Calculated properties

amorphous In-Ga-Zn oxide (In:Ga:Zn = 10:1:1), O atom (bonded to 3 In and 1 Zn; 3.50 Å from the defect) at interstitial H (charge -1; as H on metal; nearest metals In at 1.8 Å, In at 2.8 Å, Zn at 2.9 Å, Ga at 3.2 Å and In at 3.2 Å) / r²SCAN (remark: not checked against measurements; a learned potential made the glass; usually not the lowest form at this charge; includes a lasting rearrangement of the glass; without the cell's charged background, about 0.2 eV higher per unit of positive charge; with the core hole its sign may differ) / initial-state O 1s binding-energy shift (relative to its element's mean in the defect-free film): 0.32 eV / initial-state O 1s binding-energy shift (relative to the same atom without the defect): 0.23 eV
amorphous 2:3:1 indium-gallium-zinc oxide, O atom (bonded to 2 Ga and 1 Zn; 2.97 Å from the defect) at an O vacancy (charge +2; the missing O was bonded to 2 In, 1 Ga and 1 Zn; nearest metals In at 2.3 Å, In at 2.6 Å, Zn at 2.7 Å, Ga at 2.7 Å and In at 3.4 Å) / r²SCAN (remark: not checked against measurements; a learned potential made the glass; without the cell's charged background, about 0.2 eV higher per unit of positive charge; with the core hole its sign may differ) / initial-state O 1s binding-energy shift (relative to its element's mean in the defect-free film): 0.17 eV / initial-state O 1s binding-energy shift (relative to the same atom without the defect): 0.15 eV
amorphous In-Ga oxide (In:Ga = 1:2), O atom (bonded to 3 Ga; 3.00 Å from the defect) at an O vacancy holding one H (charge +1; as H on metal; the missing O was bonded to 1 In and 2 Ga; nearest metals Ga at 1.9 Å, In at 2.3 Å, Ga at 2.5 Å, Ga at 2.8 Å and Ga at 3.5 Å) / r²SCAN (remark: not checked against measurements; a learned potential made the glass; without the cell's charged background, about 0.2 eV higher per unit of positive charge; with the core hole its sign may differ) / initial-state O 1s binding-energy shift (relative to its element's mean in the defect-free film): 0.83 eV / initial-state O 1s binding-energy shift (relative to the same atom without the defect): 0.49 eV
amorphous In-Ga-Zn oxide (In:Ga:Zn = 1:4:1), O atom (bonded to 1 In and 2 Ga; 3.49 Å from the defect) at interstitial H (charge +1; as a hydroxyl; nearest metals Zn at 2.4 Å, In at 2.7 Å, In at 2.8 Å, Zn at 2.9 Å and Ga at 3.2 Å) / r²SCAN (remark: not checked against measurements; a learned potential made the glass; without the cell's charged background, about 0.2 eV higher per unit of positive charge; with the core hole its sign may differ) / initial-state O 1s binding-energy shift (relative to its element's mean in the defect-free film): -0.56 eV / initial-state O 1s binding-energy shift (relative to the same atom without the defect): 0.10 eV